Simulation summary

Q: What does r2SCAN give for LaCoSn3 (I4mm, tetragonal)?
A: The elastic constant (C11) is 142 GPa, the elastic constant (C12) is 46.2 GPa, the elastic constant (C13) is 51.4 GPa, the elastic constant (C33) is 127 GPa, the elastic constant (C44) is 26.1 GPa and the elastic constant (C66) is 44.9 GPa.

Q: What does r2SCAN give for La2PdAu3Ga4 (P-4m2)?
A: The elastic constant (C11) is 155 GPa, the elastic constant (C12) is 58.4 GPa, the elastic constant (C13) is 91.5 GPa, the elastic constant (C33) is 134 GPa, the elastic constant (C44) is 37.0 GPa and the elastic constant (C66) is 22.5 GPa.